DFT results

Task: estimate the LDA on r2SCAN+rVV10 geometries result for a shorted capacitor of wurtzite Ga0.67Sc0.33N (0001) between N-ended HfN(111) electrodes (8 cation planes thick, ordered alloy with zigzag chains of the rarer cation, rock-salt HfN strained to fit the film, abrupt single-domain model) (remark: not checked against measurements; an electrode reconstructed).
Answer: E_⊥ in the film (normal to the film plane, negative if opposing P) -7.9 MV/cm

Q: What does PBEsol on r2SCAN+rVV10 geometries give for a wurtzite-type Al0.67Sc0.33N(0001) capacitor with Ti-terminated TiN(111) electrodes at zero bias (8 cation planes thick, ordered alloy with zigzag chains of the rarer cation, rock-salt TiN strained to fit the film, abrupt single-domain model, with 1 N removed and 1 O added for each outermost cation at its top interface, polarized away from the top interface) (remark: not checked against measurements; the electrode is strained by up to 5.6%)?
A: The E_⊥ in the film (normal to the film plane, negative if opposing P) is 3.7 MV/cm.